BaCaScNbO6 (R3) (on the lattice of BaSrScNbO6) was studied in r2SCAN, where its electron band mass equals 1.20 m_e.
Sr2CdO3 (I4/mmm) was studied in LDA, where its electron band mass equals 0.30 m_e.
Within HSE06, Al2B4As3PSb2 (Cm) (-3% uniaxial strain along [010]) is found to have an electron band mass of 0.31 m_e.
Within r2SCAN, KRbSn2O3 (No. 166) is found to have an electron band mass of 0.31 m_e.
silica (SiO2) (No. 19) ((010)-plane biaxial strain: +2%) was studied in r2SCAN, where its electron band mass equals 0.55 m_e. Experiment gives SiO2 (amorphous) an electron mass of 0.5 m_e (film, tunnelling effective mass, thermally grown thin oxide, Fowler-Nordheim tunnelling).
Within HSE06, LiH3N3C3S3Cl (No. 160) (remark: doubtful) is found to have an electron band mass of 1.68 m_e.
C8H6Se2 (P21/c) (at 1 GPa) was studied in MGGAC (remark: doubtful), where its electron band mass equals 2.19 m_e.
BaAl2ZrO6 (No. 14) ((001)-plane biaxial strain: +1.2%) was studied in r2SCAN (remark: doubtful), where its electron band mass equals 0.51 m_e.
Within r2SCAN, yttrium oxytelluride (Y2O2Te) (No. 139) ((110)-plane biaxial strain: +2%) (remark: doubtful) is found to have an electron band mass of 1.63 m_e.
Within BEEF-vdW, MgBeZn2Se4 (No. 121) is found to have an electron band mass of 0.15 m_e.
LaBiO3 (No. 12) was studied in PBEsol (remark: doubtful: two programs disagree under PBEsol), where its electron band mass equals 0.64 m_e.
CaPtO3 (No. 63) was studied in LDA, where its electron band mass equals 1.04 m_e.